DFT results

Compound, Space group, Case, Method, Remark, Result
MgCuZn2, I-4m2, -, WC, -, electronic density of states near the Fermi level (within about 0.2 eV) 0.247 states/eV per atom; Fermi velocity averaged over the Fermi surface 11.30 10⁵ m/s
ScAgCuGa, F-43m, -, GGA-PBEsol, -, electronic density of states near the Fermi level (within about 0.2 eV) 0.357 states/eV per atom; Fermi velocity averaged over the Fermi surface 6.083 10⁵ m/s; Hill-averaged shear modulus GH 25.96 GPa; VRH Young's modulus 72.30 GPa; C11 125.4 GPa; C12 105.3 GPa
Ti4PtLi, P4/mmm, -2.4% biaxial strain parallel to (110), rev-vdW-DF2, -, electronic density of states near the Fermi level (within about 0.2 eV) 0.571 states/eV per atom; strain energy 7.909 meV per atom; mean biaxial stress (tension positive) -3.336 GPa
Y2BiO2, I4/mmm, +2.4% biaxial strain parallel to (100), rMS-RPBEl, -, electronic density of states near the Fermi level (within about 0.2 eV) 0.120 states/eV per atom; mean biaxial stress (tension positive) 2.397 GPa
Au3Ag2, C2/m, -, DFT-LDA, -, electronic density of states near the Fermi level (within about 0.2 eV) 0.270 states/eV per atom
WRuNi2, I-4m2, -, HISS, -, electronic density of states near the Fermi level (within about 0.2 eV) 0.427 states/eV per atom; Fermi velocity averaged over the Fermi surface 5.353 10⁵ m/s; Hill-averaged shear modulus GH 127.7 GPa; VRH Young's modulus 337.5 GPa; C11 404.7 GPa; C12 253.7 GPa
alpha-VIr, Cmmm, -1% uniaxial strain along [100], HSE, -, electronic density of states near the Fermi level (within about 0.2 eV) 0.143 states/eV per atom; strain energy 2.003 meV per atom; uniaxial stress (tension positive) -4.703 GPa
SrSnN, P4/nmm, -, TM, -, electronic density of states near the Fermi level (within about 0.2 eV) 0.199 states/eV per atom
B4AlSb3As2, Imm2, -, r²SCAN, -, electronic density of states near the Fermi level (within about 0.2 eV) 0.064 states/eV per atom
Sc2GeSe, P63/mmc, lattice fixed to that of Sc2GeTe, r2SCAN+SOC, -, electronic density of states near the Fermi level (within about 0.2 eV) 0.131 states/eV per atom
L11 PtCu, -, under 9 GPa pressure, DFT-LDA, -, electronic density of states near the Fermi level (within about 0.2 eV) 0.391 states/eV per atom; Fermi velocity averaged over the Fermi surface 7.881 10⁵ m/s
YCo2BGe, I4mm, -, DFT-LDA, -, electronic density of states near the Fermi level (within about 0.2 eV) 0.459 states/eV per atom
MnZn2CoSe4, P-42m, "uniaxially strained by +1.5% along [001], zero transverse strain", GGA-PBEsol, doubtful, electronic density of states near the Fermi level (within about 0.2 eV) 0.569 states/eV per atom; spin polarization near the Fermi level 100 %; largest local magnetic moment (spin contribution) 3.392 Bohr magnetons; strain energy 0.843 meV per atom; uniaxial stress (tension positive) 0.615 GPa
Heusler NbRu2Al, -, +1.5% biaxial strain parallel to (001), GGA-PBEsol, -, electronic density of states near the Fermi level (within about 0.2 eV) 0.078 states/eV per atom; strain energy 9.214 meV per atom; mean biaxial stress (tension positive) 6.776 GPa
NdCuSi, P63/mmc, -, r²SCAN, -, electronic density of states near the Fermi level (within about 0.2 eV) 0.409 states/eV per atom; spin polarization near the Fermi level 67.76 %; largest local magnetic moment (spin contribution) 3.092 Bohr magnetons
Ta2V3Co, R-3m, -, DFT-LDA, -, electronic density of states near the Fermi level (within about 0.2 eV) 1.122 states/eV per atom
TaSi, P-6m2, -, SCAN, -, electronic density of states near the Fermi level (within about 0.2 eV) 0.376 states/eV per atom; Fermi velocity averaged over the Fermi surface 7.149 10⁵ m/s
NbTiN2, Pmc21, -, AM05, -, electronic density of states near the Fermi level (within about 0.2 eV) 0.601 states/eV per atom
TiIrGeSi, P4mm, lattice fixed to that of RuIrGeSi, GGA-PBEsol, -, electronic density of states near the Fermi level (within about 0.2 eV) 0.539 states/eV per atom; Fermi velocity averaged over the Fermi surface 3.800 10⁵ m/s; free-carrier plasma energy averaged over all directions 4.720 eV; ab-plane unscreened plasma frequency 4.919 eV; Drude plasma energy ħω_p along the c axis 4.295 eV; direction-averaged ρλ 12.19 10⁻¹⁶ Ω m²
ε-Ti2N, P42/mnm, -, WC, -, electronic density of states near the Fermi level (within about 0.2 eV) 0.482 states/eV per atom
L12 Ni3In, -, "uniaxially strained by +2.4% along [001], zero transverse strain", DFT-LDA, -, electronic density of states near the Fermi level (within about 0.2 eV) 1.185 states/eV per atom; Fermi velocity averaged over the Fermi surface 2.090 10⁵ m/s; spin polarization near the Fermi level -42.01 %; largest local magnetic moment (spin contribution) 0.231 Bohr magnetons
Ca2Ag3Au, R-3m, lattice fixed to that of Ca2Pd3Au, AM05, -, electronic density of states near the Fermi level (within about 0.2 eV) 0.590 states/eV per atom
Hf2AuC, R3m, -, rev-vdW-DF2, -, electronic density of states near the Fermi level (within about 0.2 eV) 0.898 states/eV per atom; Fermi velocity averaged over the Fermi surface 2.890 10⁵ m/s
ScTiRe4, F-43m, -, optB88-vdW, -, electronic density of states near the Fermi level (within about 0.2 eV) 1.041 states/eV per atom
Ni2AgGa2, P-3m1, lattice fixed to that of Pt2AgGa2, GGA-PBEsol, -, electronic density of states near the Fermi level (within about 0.2 eV) 0.559 states/eV per atom
Ti2ZrZn3, P4/mmm, lattice fixed to that of Ti2NbZn3, rev-vdW-DF2, -, electronic density of states near the Fermi level (within about 0.2 eV) 0.930 states/eV per atom
W4GaGeC2, P-6m2, lattice fixed to that of V4GaGeC2, MS0, -, electronic density of states near the Fermi level (within about 0.2 eV) 0.453 states/eV per atom
HfTiNbN3, I4mm, -, LAK, -, electronic density of states near the Fermi level (within about 0.2 eV) 0.309 states/eV per atom
Ni2Te, Cmcm, +1.5% biaxial strain parallel to (010), rVV10, -, electronic density of states near the Fermi level (within about 0.2 eV) 1.244 states/eV per atom; strain energy 2.098 meV per atom; mean biaxial stress (tension positive) 1.101 GPa
MoPt2, Immm, "uniaxially strained by -3% along [010], zero transverse strain", r2SCAN+SOC, -, electronic density of states near the Fermi level (within about 0.2 eV) 0.577 states/eV per atom; Fermi velocity averaged over the Fermi surface 5.221 10⁵ m/s; strain energy 19.88 meV per atom; uniaxial stress (tension positive) -14.50 GPa
TaPd2Al, P4/mmm, -, HISS+SOC, -, electronic density of states near the Fermi level (within about 0.2 eV) 0.465 states/eV per atom; Fermi velocity averaged over the Fermi surface 6.460 10⁵ m/s
Co4Al3Ge, P4/mmm, -, GGA-PBEsol, -, electronic density of states near the Fermi level (within about 0.2 eV) 0.526 states/eV per atom; spin polarization near the Fermi level 32.20 %; largest local magnetic moment (spin contribution) 0.537 Bohr magnetons